Calculated properties

Q: What does r2SCAN give for ordered Hg0.4Zn0.6S (R3m, #160) (under uniaxial strain of +2% in the [11-20] direction)?
A: The E_strain is 1.704 meV per atom and the stress along the uniaxial loading direction (positive for tension) is 1.236 GPa.

Q: What does PET-OMAD-S (machine-learned potential) give for GaAlP2 (R-3m) (+1% biaxial strain in the (0001) plane)?
A: The E_strain is 2.085 meV per atom and the ⟨σ_∥⟩ (tension positive) is 1.597 GPa.

Task: estimate the rigid-ion Morse (force field) result for ordered Sn0.5Si0.5O2 (I-4, #82) ((001) biaxial strain, ε = +4.5%) (remark: doubtful: it relaxed to a cell whose proportions differ from the given one's by over 8%).
Answer: E_strain 16.10 meV per atom and ⟨σ_∥⟩ (tension positive) 2.537 GPa

Q: What does r2SCAN give for Li2O (lithia) (P42/mnm, #136) ((001) biaxial strain, ε_∥ = +3%, ε_⊥ = 0)?
A: The E_strain is 7.178 meV per atom and the ⟨σ_∥⟩ (tension positive) is 4.527 GPa.

Task: estimate the PET-OMAD-S (machine-learned potential) result for ZrSiC2 (P3m1, #156) ((0001) biaxial strain, ε = -1.2%).
Answer: E_strain 3.014 meV per atom and ⟨σ_∥⟩ (tension positive) -3.155 GPa

Q: What does LDA give for ordered PbSe0.5Te0.5 (Pmm2, #25) (under uniaxial strain of +1.6% in the [010] direction)?
A: The E_strain is 3.002 meV per atom and the stress along the uniaxial loading direction (positive for tension) is 1.958 GPa.

Task: estimate the PBEsol result for ordered Mg0.2Cd0.8Se (R3m, #160) ((0001) biaxial strain, ε = -2.4%).
Answer: E_strain 8.623 meV per atom and ⟨σ_∥⟩ (tension positive) -2.092 GPa

Q: What does HSE06 give for CuAlTe2 (copper aluminum telluride) (R3m, #160) (under uniaxial strain of +3% in the [1-100] direction)?
A: The E_strain is 5.143 meV per atom and the stress along the uniaxial loading direction (positive for tension) is 1.974 GPa.

Task: estimate the PET-OMat-S (machine-learned potential) result for GaAl2N3 (P63mc, #186) ((0001) biaxial strain, ε_∥ = +1%, ε_⊥ = 0).
Answer: E_strain 3.191 meV per atom and ⟨σ_∥⟩ (tension positive) 4.547 GPa

Q: What does GFN1-xTB (tight binding) give for TiO2(B) (C2/m) (+1% uniaxial strain along [001])?
A: The E_strain is 0.639 meV per atom and the stress along the uniaxial loading direction (positive for tension) is 1.871 GPa.

Q: What does MEAM (force field) give for C15 TiCo2 (+1.8% shear, axes [001] and [110])?
A: The E_strain is 1.209 meV per atom and the shear stress τ is 1.771 GPa.

Q: What does PBEsol give for MgZn4Se2Te3 (I-4m2) (+2.4% uniaxial strain along [001])?
A: The E_strain is 1.771 meV per atom and the stress along the uniaxial loading direction (positive for tension) is 0.961 GPa.